{"compound": "bare Mo(110)", "system": "reaction Si(OH)(OtBu)3 → Si(OH)(OtBu)2* + OtBu* (Si(OH)(OtBu)3 = tris(tert-butoxy)(hydroxy)silane) at a full inhibitor layer of aniline (bound by aniline → C6H6N* + ½ H2; 2.6 per nm²), less one molecule per cell,, 1.54 nm² cell", "method": "r2SCAN+rVV10", "reacting Si–O bond distance at the saddle point [Å]": 2.44, "reacting Si–Mo bond distance at the saddle point [Å]": 2.69, "reacting O–Mo bond distance at the saddle point [Å]": 2.12}
{"compound": "bare W(110)", "system": "reaction Si(OH)(OtBu)3 → Si(OH)(OtBu)2* + OtBu* (Si(OH)(OtBu)3 = tris(tert-butoxy)(hydroxy)silane) at a full inhibitor layer of aniline (bound by aniline → C6H6N* + ½ H2; 2.7 per nm²), less one molecule per cell,, 1.48 nm² cell", "method": "r2SCAN+rVV10", "reacting Si–O bond distance at the saddle point [Å]": 2.38, "reacting Si–W bond distance at the saddle point [Å]": 2.71, "reacting O–W bond distance at the saddle point [Å]": 2.03}
{"compound": "amorphous HfO2 with 6.7 OH per nm²", "system": "reaction O-[C4H12NSi]* + Hf(OiPr)4 → O-Hf(OiPr)3* + [C4H12NSi]OiPr (Hf(OiPr)4 = tetraisopropoxohafnium) at a full inhibitor layer of bis(dimethylamino)dimethylsilane (bound by SiMe2(NMe2)2 + H* → SiC4H12N* + C2H7N; 1.7 per nm²), 1.19 nm² cell", "method": "r2SCAN+rVV10", "remark": "one patch of a glass that a learned potential made", "transition-state Si-O distance of the reacting pairs, shorter of the two [Å]": 1.79, "longer reacting Si-O distance at the transition state [Å]": 2.32, "transition-state Hf-O distance of the reacting pairs, shorter of the two [Å]": 2.05, "longer reacting Hf-O distance at the transition state [Å]": 2.19}
{"compound": "OH-terminated amorphous SiO2 (4.1 OH nm⁻²)", "system": "reaction O-[C10H23Si]* + MoO2Cl2 → O-MoOCl2(O[C10H23Si])* at a full inhibitor layer of (dimethylamino)dimethyl(octyl)silane (bound by SiMe2(nOct)(NMe2) + H* → SiC10H23* + C2H7N; 2.8 per nm²), less one molecule per cell,, 1.45 nm² supercell", "method": "r2SCAN+rVV10", "remark": "one patch of a glass that a learned potential made; the reference layer relaxed to a lower form; the slab has a lower form", "transition-state Si-O distance of the reacting pairs, shorter of the two [Å]": 1.92, "longer reacting Si-O distance at the transition state [Å]": 2.17, "reacting Mo–O bond distance at the saddle point [Å]": 2.28}